Simulation summary

Q: What does DFT-PBEsol give for orthorhombic CuIn₅ in Cmmm (remark: doubtful: the k-mesh, or the interpolation on it, may be too coarse)?
A: The density of states within about 0.2 eV of the Fermi level is 0.466 states/eV per atom.

Q: What does rVV10 give for C28H10F8Te4 in P21/c (remark: doubtful)?
A: The hole mass (harmonic mean over directions) is 2.288 m_e.

Q: What does MGGAC give for tetragonal BaAgPSe₄ in I4̄?
A: The median energy of the optical transitions is 6.210 eV.

Q: What does optPBE-vdW give for tetragonal TiAu₄ in I4/m (-2% (001) biaxial strain)?
A: The volume is 17.4 Å³/atom.